PBEsol predicts that CoPt (P21/m) has a density of states within about 0.4 eV of the Fermi level of 1.023 states/eV per atom, a spin polarisation near the Fermi level of -61.60 % and a largest spin moment on one atom of 1.885 μB. As measured, CoPt (CuAuI type, P4/mmm) has an ordered moment of 1.6 μB (for Co, ordered).
r²SCAN gives a neutral zirconium vacancy defect in ZrNi4Ag (F-43m) (supercell of 24 atoms) a density of states within about 0.4 eV of the Fermi level of 0.876 states/eV per atom, a spin polarisation near the Fermi level of -40.00 %, a net spin moment of the cell of 5.42 μB and a largest spin moment on one atom of 0.410 μB.
r²SCAN predicts that a molybdenum-on-ruthenium substitution in Ru2ZnO6 (P4_2/mnm) (1/8 substitution) (remark: doubtful: the average over energy may be far from the value at the Fermi level itself, and can even change the other way) has a density of states within about 0.4 eV of the Fermi level of 0.519 states/eV per atom.
HSE06 predicts that HfSb2 (I4/mcm) has a density of states within about 0.4 eV of the Fermi level of 0.225 states/eV per atom.
r²SCAN+rVV10 predicts that a cadmium-on-zinc substitution in Mn4ZnN3 (P6_3/mmc) (Cd doping level: 25%) has a density of states within about 0.4 eV of the Fermi level of 0.482 states/eV per atom, a spin polarisation near the Fermi level of 10.52 %, a net spin moment of the cell of 56.92 μB and a largest spin moment on one atom of 3.533 μB.
HISS predicts that IrBi2O6 (Pc) has a density of states within about 0.4 eV of the Fermi level of 0.182 states/eV per atom.
PBEsol predicts that SrPd2In (R-3m) has a density of states within about 0.4 eV of the Fermi level of 0.475 states/eV per atom.
HSE06 gives a neutral C vacancy (site 4 of 6) in VSiC2 (P3m1) (48-atom cell) a density of states within about 0.4 eV of the Fermi level of 0.231 states/eV per atom.
PBEsol gives a neutral calcium vacancy defect in Ca2Zn7Al (P-4m2) (supercell of 30 atoms) a density of states within about 0.4 eV of the Fermi level of 0.487 states/eV per atom.
HSE06 predicts that a hafnium-on-zirconium substitution (17-fold site) in Zr5Ga3O (P6_3/mcm) (1/20 substitution) has a density of states within about 0.4 eV of the Fermi level of 0.422 states/eV per atom.
mBEEF predicts that a phosphorus-on-arsenic substitution (next to 6 Rh and 3 Sc) in ScRhAs (P31m) (1/9 substitution) (remark: doubtful: the cell isn't fully relaxed) has a density of states within about 0.4 eV of the Fermi level of 0.600 states/eV per atom.
revTPSS predicts that a palladium-on-iridium substitution in Y3Ir2RhZn3 (P-62m) (Pd doping level: 25%) has a density of states within about 0.4 eV of the Fermi level of 0.542 states/eV per atom.
PBEsol predicts that Mg8YZn4 (C2/m) has a density of states within about 0.4 eV of the Fermi level of 0.347 states/eV per atom.
PBEsol gives an antimony-on-germanium substitution in Ta6AlGe (Pm-3) (1/4 substitution) a density of states within about 0.4 eV of the Fermi level of 1.027 states/eV per atom.
PBEsol predicts that neutral copper at an interstitial site in In8N5P3 (Pm) (supercell of 32 atoms) has a density of states within about 0.4 eV of the Fermi level of 0.115 states/eV per atom.
HSE06 gives Ca2AgGa3Ge4 (P-4m2) a density of states within about 0.4 eV of the Fermi level of 0.262 states/eV per atom.
PBEsol predicts that neutral carbon at an interstitial site in Y2AuIn8 (P4/mmm) (supercell of 33 atoms) has a density of states within about 0.4 eV of the Fermi level of 0.406 states/eV per atom.
HISS predicts that a neutral iridium vacancy defect (12-fold site) in Y2HfIr3 (P4/mmm) (supercell of 24 atoms) has a density of states within about 0.4 eV of the Fermi level of 0.347 states/eV per atom.
r²SCAN+rVV10 gives FeGa (R-3m) a density of states within about 0.4 eV of the Fermi level of 0.442 states/eV per atom, a spin polarisation near the Fermi level of -58.98 % and a largest spin moment on one atom of 2.710 μB.
HSE06 predicts that RuCo5Cu2 (P-6m2) (remark: doubtful: the cells may be in different spin or electronic states, so their differences needn't come from the stated change) has a density of states within about 0.4 eV of the Fermi level of 0.448 states/eV per atom, a spin polarisation near the Fermi level of -41.65 % and a largest spin moment on one atom of 2.162 μB.
OFR2 gives a germanium-on-aluminum substitution in β1-Cu3Al (Fm-3m) (1/8 substitution) a density of states within about 0.4 eV of the Fermi level of 0.275 states/eV per atom.
PBEsol gives a neutral copper vacancy defect in SrPd3CuB (P6/mmm) (supercell of 36 atoms) a density of states within about 0.4 eV of the Fermi level of 0.288 states/eV per atom.
rMS-RPBEl predicts that neutral helium at an interstitial site in Y8Ru (P-62m) (supercell of 27 atoms) has a density of states within about 0.4 eV of the Fermi level of 1.210 states/eV per atom.
optPBE-vdW predicts that a copper-on-silicon substitution in γ-pentaniobium trisilicide (1/12 substitution) has a density of states within about 0.4 eV of the Fermi level of 0.675 states/eV per atom.